Simulation summary

- amorphous Ga2O3, O atom (bonded to 3 Ga; 2.28 Å from the defect) at an O vacancy holding one H (charge -1; as H on metal; the missing O was bonded to 3 Ga; nearest metals Ga at 1.7 Å, Ga at 1.8 Å, Ga at 2.5 Å, Ga at 3.0 Å and Ga at 3.7 Å): r2SCAN (remark: not checked against measurements; a learned potential made the glass; metals trap two of the electrons, and in HSE06 such forms are almost never as stable as charge +1; without the cell's charged background, about 0.2 eV higher per unit of positive charge; with the core hole its sign may differ) initial-state contribution to the O 1s binding energy shift from the average over O atoms in the defect-free film -0.23 eV, defect-induced initial-state shift in the O 1s binding energy of the same atom -0.10 eV
- trigonal Al₃Pd₂ (space group P3̄m1), V_Pd-V_Al divacancy: RPBE + transition-state theory with r²SCAN vibrations (remark: the same calculation in r2SCAN missed its lab check on diffusion in compounds; a lower path may exist; an unusually large prefactor, for which the harmonic approximation is untested) log10 Dd ∥ c (defect diffusivity in cm²/s, T = 300 °C) -11.7